Computed values

Crystal	Theory	Remark	Total-energy difference, adatom at the base of the step minus adatom on the terrace [eV]
single Co adatom at an A step (with a square microfacet) of Ir(111)	GGA-PBEsol	-	-1.226
a single Zn adatom at a close-packed step of Ta(110)	GGA-PBEsol	-	-0.482
single Bi atom adsorbed at a close-packed step of V(110)	r²SCAN+rVV10	the adatom is metastable, as it's lower once it enters or rearranges the surface	-0.471
single Mo adatom at an A step (with a square microfacet) of Pt(111)	r²SCAN+rVV10	the adatom is metastable, as it's lower once it enters or rearranges the surface; functionals disagree on its spin; the slab's magnetism may be an artefact	-1.513
single Zr atom adsorbed at a close-packed step of Ni(100)	RPBE	the adatom is metastable, as it's lower once it enters or rearranges the surface	-0.589
single Zr atom adsorbed at a close-packed step of Rh(100)	GGA-PBEsol	-	-0.526
single Mo atom adsorbed at a close-packed step of Pd(100)	r²SCAN+rVV10	the adatom is metastable, as it's lower once it enters or rearranges the surface; the slab's magnetism may be an artefact	-0.514
a single Zn adatom at a B step (with a triangular microfacet) of Zn(0001)	RPBE	-	-0.320
isolated Ru adatom at the B-type step (triangular microfacet) on Os(0001)	RPBE	functionals disagree on its spin	-0.510
single Bi adatom at an A step (with a square microfacet) of Hf(0001)	GGA-PBEsol	-	-0.643
single Au atom adsorbed at a close-packed step of Nb(110)	r²SCAN+rVV10	the program warned about an electronic state; the slab's magnetism may be an artefact	-0.403
a single In adatom at a close-packed step of Al(100)	GGA-PBEsol	-	-0.232